Simulation summary

DFT (PBEsol) predicts that polar Pca2₁ HfO2 containing Y on 12.5% of cation sites together with compensating O-site vacancies on 3.12% of O sites ((001)-oriented film at +2% biaxial strain, single Hf28Y4O62 special quasirandom structure) (remark: not checked against measurements) has a lattice parameter a of 5.344 Å, a lattice constant b of 5.156 Å and a lattice parameter c of 5.045 Å.

DFT (r2SCAN) gives calcium-doped wurtzite ZnO (25% of cation sites) ((0001)-oriented film at +3% biaxial strain, single Zn36Ca12O48 special quasirandom structure) (remark: not checked against measurements) a lattice parameter a of 3.480 Å and a lattice parameter c of 5.006 Å.

r2SCAN+rVV10 predicts that perovskite BaTiO3 where K substitutes for 2 Ba and Nb substitutes for 2 Ti, per 8 formula units (Cm (No. 8), single SQS cell at zero stress, a ≤ b ≤ c in the pseudocubic setting) (remark: not checked against measurements) has a lattice parameter a of 3.992 Å, a lattice parameter b of 3.992 Å, a c of 4.046 Å, a volume per formula unit of 64.47 Å³, an avg. ∠M–X–M (X = anion linking MX₆ octahedra) of 172.9 deg and a maximum deviation from 90° of the angles between lattice vectors of 0.1 deg.

DFT (LDA) predicts that cation-codoped polar orthorhombic ZrO2 containing Al (3.12% of cation sites) and V (3.12% of cation sites) (zero pressure, one Zr30AlVO64 SQS) (remark: not checked against measurements) has a lattice parameter a of 5.219 Å, a lattice constant b of 4.997 Å and a lattice parameter c of 5.019 Å.

r2SCAN+rVV10 gives an anatase cell of 12 TiO2 units with 2 Mg and 4 Sb occupying Ti positions (most stable ordering identified (P-1), optimized at zero stress, undistorted anatase axes labeled so that a ≤ b) (remark: not checked against measurements) a lattice parameter a of 3.843 Å, a lattice parameter b of 3.857 Å, a c of 9.694 Å, a volume per formula unit of 35.92 Å³ and a maximum deviation from 90° of the angles between lattice vectors of 0.2 deg.

r2SCAN+rVV10 gives wurtzite ZnO with Na on 25% of the cation sites and Al on 25% of the cation sites (stress-free, one quasi-random Zn24Na12Al12O48 cell) (remark: not checked against measurements) a lattice parameter a of 3.268 Å and a lattice parameter c of 5.157 Å.

DFT (PBEsol) gives cubic zinc-blende ZnO with 16.7% of the cations substituted by Li and 16.7% by Al (zero pressure, one Zn32Li8Al8O48 SQS) (remark: not checked against measurements) a lattice parameter a of 4.477 Å.

DFT (r2SCAN) gives layered hexagonal ZnS doped with 8.33 cat% Mg, held flat (zero pressure, one Zn44Mg4S48 SQS) (remark: not checked against measurements) a lattice parameter a of 3.961 Å and a lattice parameter c of 5.924 Å.

DFT (PBEsol) predicts that cubic zinc-blende AlN with 16.7% of the cations substituted by In and 16.7% by La (zero pressure, one Al32In8La8N48 SQS) (remark: not checked against measurements) has a lattice parameter a of 4.657 Å.

DFT (PBEsol) gives Ruddlesden-Popper-type Sr4Hf3O10 (P21/c phase under -2% (001) epitaxial strain, Ruddlesden-Popper aristotype axes chosen so that a ≤ b) (remark: not checked against measurements; the Ruddlesden-Popper cell can't hold tilts that may lower it) a lattice parameter a of 3.997 Å, a lattice parameter b of 3.997 Å, a c of 29.577 Å, a volume per formula unit of 236.29 Å³, an avg. ∠M–X–M (X = anion linking MX₆ octahedra) of 157.5 deg and a maximum deviation from 90° of the angles between lattice vectors of 0.2 deg.

DFT (PBEsol) gives the Ruddlesden-Popper phase Sr5Ti4O13 with 2 Sn substituted for Ti in a cell of 2 formula units (lowest arrangement found, stress-free, space group Cc, the ideal Ruddlesden-Popper cell's axes a ≤ b) (remark: not checked against measurements) a lattice parameter a of 3.918 Å, a lattice parameter b of 3.918 Å, a c of 36.190 Å, a volume per formula unit of 277.79 Å³, an avg. ∠M–X–M (X = anion linking MX₆ octahedra) of 169.9 deg and a maximum deviation from 90° of the angles between lattice vectors of 0.1 deg.

DFT (LDA) predicts that AlN:Zn,Zr (8.33 and 8.33 cat%, respectively), layered hexagonal structure with the layers fixed flat (wz (0001) in-plane lattice, ε_∥ = +1%, 1 SQS, Al40Zn4Zr4N48) (remark: not checked against measurements) has a lattice parameter a of 3.178 Å and a lattice parameter c of 4.432 Å.

DFT (LDA) gives layered hexagonal (flat-constrained) AlN anion-doped with O on 6.25% of anion sites and charge-compensated by vacancies on 2.08% of cation sites (clamped to the wurtzite phase's (0001) plane at +3% biaxial strain, Al47N45O3 cell) (remark: not checked against measurements) a lattice parameter a of 3.182 Å and a lattice parameter c of 4.200 Å.

DFT (PBEsol) gives AlN:Ga,Lu (4.17 and 4.17 cat%, respectively), layered hexagonal structure with the layers fixed flat (zero pressure, one Al44Ga2Lu2N48 SQS) (remark: not checked against measurements) a lattice parameter a of 3.329 Å and a lattice parameter c of 4.196 Å.

DFT (LDA) predicts that AlN:Zn,Ti (16.7 and 16.7 cat%, respectively), layered hexagonal structure with the layers fixed flat (wz (0001) in-plane lattice, ε_∥ = -3%, 1 SQS, Al32Zn8Ti8N48) (remark: not checked against measurements) has a lattice parameter a of 3.048 Å and a lattice parameter c of 4.672 Å.

DFT (LDA) predicts that nitrogen-doped polar orthorhombic HfO2 (space group Pca2_1), N on 3.12% of anion sites, compensating V_O on 1.56% of O sites ((001) film under 0% biaxial epitaxial strain, Hf32O61N2 cell) (remark: not checked against measurements) has a lattice parameter a of 5.178 Å, a lattice constant b of 4.980 Å and a lattice parameter c of 5.016 Å.

DFT (LDA) predicts that cubic zinc-blende GaN with 8.33% of the cations substituted by Li and 8.33% by Ta (zero pressure, one Ga40Li4Ta4N48 SQS) (remark: not checked against measurements) has a lattice parameter a of 4.488 Å.

DFT (PBEsol) predicts that cubic zinc-blende GaN with 16.7% of the cations substituted by Mg and 8.33% by Ta (zero pressure, one Ga36Mg8Ta4N48 SQS) (remark: not checked against measurements) has a lattice parameter a of 4.563 Å.

r2SCAN+rVV10 gives AlN:Zn,Si (16.7 and 16.7 cat%, respectively), layered hexagonal structure with the layers fixed flat (wz (0001) in-plane lattice, ε_∥ = +3%, 1 SQS, Al32Zn8Si8N48) (remark: not checked against measurements) a lattice parameter a of 3.191 Å and a lattice parameter c of 4.354 Å.

DFT (r2SCAN) gives layered hexagonal (held flat) GaN with Zn on 16.7% of the cation sites and Si on 16.7% of the cation sites (clamped to the wurtzite phase's (0001) plane at 0% biaxial strain, one quasi-random Ga32Zn8Si8N48 cell) (remark: not checked against measurements) a lattice parameter a of 3.155 Å and a lattice parameter c of 5.127 Å.

r2SCAN+rVV10 predicts that anatase TiO2 with 1 Gd for Ti and 1 F for O in 16 formula units (lowest arrangement found, stress-free, space group Pm, the ideal anatase cell's axes a ≤ b) (remark: not checked against measurements; functionals give different space groups) has a lattice parameter a of 3.778 Å, a lattice parameter b of 3.803 Å, a c of 9.798 Å, a volume per formula unit of 35.20 Å³ and a maximum deviation from 90° of the angles between lattice vectors of 0.1 deg.

DFT (LDA) gives h-BN-like layered hexagonal ZnS (layers held flat) (unstrained) a lattice parameter a of 3.906 Å and a lattice parameter c of 5.601 Å.

DFT (r2SCAN) gives AlN:Mg,Zr (16.7 and 16.7 cat%, respectively), layered hexagonal structure with the layers fixed flat (wz (0001) in-plane lattice, ε_∥ = +3%, 1 SQS, Al32Mg8Zr8N48) (remark: not checked against measurements) a lattice parameter a of 3.344 Å and a lattice parameter c of 4.409 Å.

DFT (PBEsol) gives PbTiO3 (perovskite, 8 f.u. cell, 1 Zr in place of Ti) (P4mm, stress-free, axes a_pc ≤ b_pc ≤ c_pc) (remark: not checked against measurements; functionals give different forms of the perovskite cell) a lattice parameter a of 3.900 Å, a lattice parameter b of 3.900 Å, a c of 4.224 Å, a volume per formula unit of 64.25 Å³ and an avg. ∠M–X–M (X = anion linking MX₆ octahedra) of 166.1 deg.

r2SCAN+rVV10 gives (Ca, Hf) co-substituted perovskite SrTiO3 (6 Ca on Sr sites and 6 Hf on Ti sites per 8 formula units) (single SQS, zero stress, space group P1, pseudocubic axes with a ≤ b ≤ c) (remark: not checked against measurements) a lattice parameter a of 3.954 Å, a lattice parameter b of 3.960 Å, a c of 3.985 Å and a volume per formula unit of 62.37 Å³.

DFT (r2SCAN) gives Mg-doped polar orthorhombic (Pca2_1) HfO2 with Mg on 3.12% of cation sites, compensating vacancies on 1.56% and uncompensated vacancies on 1.56% of the O sites (zero pressure, one Hf31MgO62 SQS) (remark: not checked against measurements) a lattice parameter a of 5.234 Å, a lattice constant b of 5.024 Å and a lattice parameter c of 5.063 Å.

DFT (r2SCAN) predicts that cation-codoped polar orthorhombic HfO2 containing Ba (6.25% of cation sites) and W (6.25% of cation sites) (zero pressure, one Hf28Ba2W2O64 SQS) (remark: not checked against measurements) has a lattice parameter a of 5.326 Å, a lattice constant b of 5.091 Å and a lattice parameter c of 5.121 Å.

r2SCAN+rVV10 gives zinc blende Al0.75Sc0.25N with Mg on 4.17% of the cation sites and Hf on 4.17% of the cation sites (stress-free, one quasi-random Al32Sc12Hf2Mg2N48 cell) (remark: not checked against measurements) a lattice parameter a of 4.527 Å.

RPBE gives VAl3 (I4/mmm) (D0_22 structure) a lattice parameter a of 3.794 Å and a c of 8.362 Å.

r2SCAN+rVV10 gives cubic (B1) Al0.67Sc0.33N with 4.17% cation-site Hf and 4.17% anion-site C substitution (zero pressure, one Al30Sc16Hf2C2N46 SQS) (remark: not checked against measurements) a lattice parameter a of 4.248 Å.

DFT (r2SCAN) gives NbN (Fm-3m) (at a fixed hydrostatic pressure of −2 GPa) (remark: in r2SCAN the structure is unstable, or nearly so, even before it's strained) a lattice parameter a of 4.420 Å. When NbN (NaCl type (B1), Fm-3m) at ambient pressure is measured, a = 4.41 Å.

DFT (PBEsol) gives wurtzite Zn0.67Mg0.33O doped with Ga (4.17% of cation sites), charge-compensated by cation vacancies (2.08% of cation sites) (zero pressure, one Zn29Mg16Ga2O48 SQS) (remark: not checked against measurements) a lattice parameter a of 3.247 Å and a lattice parameter c of 5.169 Å.